DFT results

We ran rev-vdW-DF2 on cyclo-CCHCHCHCH_ads at the Hf/N-terminated HfN(100) surface (remark: the program warned about an electronic state) and found that its nearest surface Hf distance from adsorbate C is 2.29 Å, its r_max(C–C), adsorbate-internal bonds is 1.44 Å and its maximum C–H bond distance in the adsorbate is 1.10 Å.
When AlMe3 adsorbed on hydroxylated monoclinic HfO2(-111), with 2.3 terminal OH and 2.3 bridging OH per nm² (coverage 0.76 per nm², intact) is calculated with r2SCAN+rVV10, the minimum C-Hf distance between adsorbate C and surface Hf is 2.42 Å, the minimum H-Hf distance between adsorbate H and surface Hf is 2.27 Å, the minimum Al-O distance between adsorbate Al and surface O is 1.89 Å, the largest adsorption-induced change in Al-C bond length is 0.236 Å and the largest adsorption-induced change in C-H bond length is 0.014 Å.